Calculated properties

pristine Mo(110), band of the rock of CH3 bonded to Ga and Mo (the higher in wavenumber of 2 such; one mode per cell) at the reacting site after the step GaMe3 → GaMe2* + Me*, supercell cross-section 1.1 nm² by rev-vdW-DF2 (remark: such values missed their lab check in r2SCAN+rVV10; the product may have lower forms) → harmonic wavenumber 653 cm⁻¹
SiO2(101) (α-cristobalite, 4.9 single silanols/nm²), those unreacted O-H bonds that were held in place (5 per cell) around the step O-SiMe3* + InMe3 → O-InMe2* + SiMe4 (earlier: SiMe3(NMe2) binds at O-H and loses NMe2 as HNMe2), supercell cross-section 1.6 nm² by finite-field PBEsol (remark: not checked against measurements; another conformer than in r2SCAN+rVV10; the product may have lower forms; each bond is taken as a local mode) → total IR intensity of their stretching modes after the reaction step (electric field normal to the surface) 27 km/mol
GaN (gallium mononitride), Li(Ga)-F(i), charge -2, spin 1/2, about Cs symmetry, nucleus: Ga with 4 N at 1.95 to 1.97 Å, 2.66 Å from the atom with the most spin by DD-PBE0 on HSE06 geometries (remark: the isotropic part lacks core polarization) → gallium-69 contact hyperfine constant -28.8 MHz, dipolar hyperfine coupling T(⁶⁹Ga) (A∥ = A_iso + 2T) 0.87 MHz
amorphous In-Zn oxide (In:Zn = 1:2), O atom (neighbours Zn at 1.97 Å (which has 4 O), Zn at 2.00 Å (4 O), In at 2.12 Å (6 O), Zn at 2.19 Å (5 O)), defect-free, quenched sample 3, 1 eV broadening, energy scale calibrated to ZnO's measured peak by r2SCAN with half a core hole (remark: such values missed their lab check; a learned potential made the glass) → oxygen K-edge photoabsorption onset (defined by σ reaching 0.25 Mb) 531.35 eV, center of gravity of the O K-edge absorption from 528 to 548 eV 538.66 eV, O K-edge XAS peak position (1st of 3 peaks) 534.4 eV, O K-edge XAS peak position (peak 2 of 3) 538.8 eV, O K-edge XAS peak energy E_peak (3rd of 3) 543.2 eV
antipolar orthorhombic (Pbca) ZrO2 doped with 6.25 cat.% Ga, charge-compensated by oxygen vacancies on 1.56% of the O sites, film constrained in plane to the (111) net of the polar phase, biaxially strained by +3%, own lowest-energy orientation, alloy modeled by one Zr30Ga2O63 SQS by HSE06 on r2SCAN+rVV10 geometries (remark: not checked against measurements; the polar phase is strongly distorted) → energy relative to the polar orthorhombic Pca2_1 film 38.4 meV per formula unit
gaseous SiH2(C2H4), name: (ethylene)dihydridosilicon by G0W0@ωB97X-D3(BJ)//ωB97X-D3(BJ) (remark: not checked against measurements) → binding energy of occupied level 9, counted from the highest, with levels of like energy grouped 24.4 eV
amorphous InZnO_x (In/Zn = 1/5), O atom (bonded to 2 In and 1 Zn; 2.96 Å from the defect) at an O vacancy holding one H (charge -1; as H on metal; the missing O was bonded to 2 In and 2 Zn; nearest metals Zn at 1.8 Å, In at 2.3 Å, In at 2.4 Å, Zn at 2.7 Å and Zn at 3.6 Å) by LAK on r2SCAN geometries (remark: such values missed their lab check; a learned potential made the glass; it may ionize in a larger cell; metals trap two of the electrons, and in HSE06 such forms are almost never as stable as charge +1) → ¹⁷O QCC (C_Q) 4.52 MHz
1L NbOClBr (NbOI2 prototype) with alternating Cl and Br bridges and Cl-bridged metal dimers, coherent P → −P switching at fixed lattice parameters, s the all-atom path length by r2SCAN+rVV10 (remark: not checked against measurements) → E − E_start at s = 0.04 Å 2.2 meV per 8-atom cell, E − E_start at s = 0.09 Å 11.7 meV per 8-atom cell, E − E_start at s = 0.14 Å 18.3 meV per 8-atom cell, E − E_start at s = 0.2 Å 11.4 meV per 8-atom cell, E − E_start at s = 0.25 Å 8.5 meV per 8-atom cell
monolayer of AlGaSe3 adopting the α-In2Se3 structure, layer sequence Se–Ga–Se–Al–Se from top to bottom, polar form = the one with the fourfold metal at the bottom, this one polar too but AbBaC-stacked, with the cell kept at the polar form's by PBEsol (remark: not checked against measurements) → total-energy difference E − E(polar) -2.83 meV per 5-atom cell
amorphous In-Ga-Zn oxide (In:Ga:Zn = 2:1:3), O atom (bonded to 4 In and 1 Zn; to 3 In and 1 Zn without the defect; 3.46 Å from the defect) at an O vacancy holding one H (charge -1; as H on metal; the missing O was bonded to 2 In and 2 Zn; nearest metals In at 1.4 Å, In at 2.3 Å, Zn at 2.4 Å, Zn at 3.1 Å and Zn at 3.1 Å) by r2SCAN (remark: such values missed their lab check; a learned potential made the glass; it may ionize in a larger cell; metals trap two of the electrons, and in HSE06 such forms are almost never as stable as charge +1) → ¹⁷O QCC (C_Q) 2.10 MHz, EFG asymmetry parameter η 0.56
TaB2 [P6/mmm], Hf migration by the vacancy mechanism, on Ta's site, paired with a vacancy of Ta by r2SCAN (remark: not checked against measurements; the ideal crystal is unstable in this method) → vacancy–solute binding energy, positive for attraction 0.01 eV
HfZrO4 [P21], Pt on Hf's site, an ordered alloy, in the growth that favours it most, with chemical potentials relative to the elements of 0 eV for Pt and -9.21 eV for Hf by r2SCAN with HSE06 band edges (remark: not checked against measurements) → energy of defect formation with the Fermi level at the gap centre 1.46 eV
amorphous Ni45Al30C25 (a-Ni45Al30C25), structure obtained by quenching the liquid by LDA on PBEsol geometries (remark: some light atoms bonded to each other; not fully relaxed; a learned potential made the glass) → D(EF) 0.35 states/(eV atom)
RuAl [Pm-3m], free-standing 1.83 nm diameter [110] nanowire, 84 atoms per repeat, as Al42Ru42, 300 K, current along the wire by r2SCAN (remark: not checked against measurements; magnetic here, unlike the bulk, perhaps spuriously; functionals differ widely on its moments; the k-mesh may miscount a channel) → conductance in the ballistic limit 16.6 G₀, ballistic Landauer conductance per cross-sectional area G/A 0.486 ×10¹⁵ S/m², ballistic G/A as a fraction of the bulk value 0.357, (σ/τ)/(σ/τ)_bulk at equal constant τ 0.150, fraction of the ballistic conductance carried by the more conductive spin channel 50 %
aq. reaction producing H2SO4 + SiH(OH)2(OGeH3) from S(O)2(OH)(OOH) + SiH(OH)2(GeH3), 1 M undissociated species in pure water, implicit solvent only by r2SCAN-D4/SMD//B3LYP-D4 (remark: checked against only a few measurements) → ΔG of reaction (25 °C) -480.7 kJ mol⁻¹
perovskite BaTiO3 with 2 K for Ba and 2 Ta for Ti in 8 formula units, one quasi-random cell, stress-free, space group Cm by r2SCAN+rVV10 (remark: not checked against measurements) → avg. bond distance for K 2.846 Å, shortest K bond length 2.807 Å, effective coordination number of K 12.0, maximum K displacement from the ideal position 0.07 Å, avg. bond distance for Ba 2.824 Å, shortest Ba bond length 2.715 Å
breaking of the Si–O bond by an aqueous OH⁻ ion in a Si(OSiH3)2(NH2)-OSiH3 cluster representing silicon oxynitride, microsolvated by 3 extra waters, 1 mol/L etchant, associative route by B3LYP-D4/C-PCM (remark: this method missed its lab check; probably overstates the barrier, as another protonated group would leave first) → increase in Gibbs energy at 25 °C across the pair of points setting the barrier in ωB97M-V 40.1 kJ mol⁻¹
product complex for the gas-phase ligand-exchange reaction WO(CH3)2F2 + Al(CH3)3 → WO(CH3)3F + Al(CH3)2F, multiplicity = 1 by ωB97X-V → r(Al–F) for the bond made in the reaction 1.79 Å, Mayer bond order for the aluminum–fluorine bond established in the course of the reaction 0.67
scission of the silicon–oxygen bond of Si(OH)3-OB(OH)2, a cluster model of borosilicate glass, by a pair of HF molecules in water, with 3 extra water molecules treated explicitly, 1 mol L⁻¹ preassembled etchant, via an associative pathway by ωB97M-V/SMD//B3LYP-D4 (remark: this method missed its lab check) → E_elec(RC) rel. to isolated reactants -45.3 kJ mol⁻¹, electronic energy of the first transition state (Si–F bond formation with 3 hydrogen transfers) with respect to the isolated reactants -13.2 kJ mol⁻¹, electronic energy of the first intermediate (adduct) relative to the separated reactants -45.5 kJ mol⁻¹, ΔE_elec of the H-transfer transition state TS2 vs. separated reactants -29.8 kJ mol⁻¹, E_elec rel. to isolated reactants (2nd intermediate, adduct) -36.5 kJ mol⁻¹, TS3 electronic energy (Si-O bond breaks, vs. free reactants) -34.6 kJ mol⁻¹
amorphous SiOCN with 11 at.% H (Si40O40N18C10H14 model), reaction Si-C + HBr → Si-Br + H-C of one molecule with one Si-C bond, one representative 1.88 Å bond forming angles of 106°, 106° and 129° at C, with 2 O, 1 N and 1 C substituents on the attacked Si and 2 H and 2 Si on the leaving C by transition-state theory on r2SCAN+rVV10 (remark: not checked against measurements; the glass is a bond-switching model; rough, as the saddle's unstable mode wasn't resolved; no tunnelling or back reaction) → log10(A/s⁻¹) at 900 °C (ZPE term included in A) 11.9
hydroxylated wurtzite ZnO(0001), with 5.6 bridging OH per nm², reaction O-H* + ZnMe2 → O-ZnMe* + CH4 (first ligand exchange), 1.08 nm² cell by RPBE//r2SCAN+rVV10 (remark: r2SCAN+rVV10 missed its lab check on barriers; a higher saddle may lie on the way; the polar slab has an unscreened field; the saddle covers only a later part of the step; the saddle covers only part of the step) → Eb,rev referenced to the adsorbed products 1.11 eV
rupture of the Si–N linkage upon OH⁻ attack on Si(OH)3–NHSiH3 (a molecular model of silicon nitride) in aqueous media, no further explicit waters, etchant at 1 mol/L, associative path by ωB97M-V/SMD//B3LYP-D4 (remark: this method missed its lab check; with so few waters the barrier may be far off; ωB97M-V's Si-N barriers are far below those from measured etch rates) → gas-phase electronic energy component of the Gibbs free energy of activation at 25 °C 9.4 kJ mol⁻¹, continuum solvation component of the Gibbs free energy barrier at 25 °C 54.3 kJ mol⁻¹, ZPE contribution to ΔG‡ at 25 °C -0.2 kJ mol⁻¹, thermal correction to ΔH‡ at 25 °C (ZPE not included) -4.6 kJ mol⁻¹, entropic contribution (−TΔS‡) to the Gibbs free energy of activation at 25 °C 11.3 kJ mol⁻¹
amorphous GaZnO_x (Ga/Zn = 5/1), Zn atom (bonded to 4 O at 1.93 to 2.07 Å), defect-free, melt-quenched sample 4 by LAK on r2SCAN geometries (remark: such values missed their lab check; a learned potential made the glass) → C_Q(⁶⁷Zn) 20.9 MHz
transfer of SiI2 from adsorbed cyclo[CH(SiI2)CHCHCHCH] to the Si-terminated HfSi(210) surface (axes b < c < a) to leave adsorbed cyclopentadienyl by rev-vdW-DF2 → Si-C separation at the saddle point for the dissociating bond 2.87 Å, rigid-slab imaginary frequency at the first-order saddle point, given as a positive number 64 cm⁻¹, net QTAIM charge on the adsorbate in the transition state -1.05 e, ZPVE correction to the forward barrier height -0.02 eV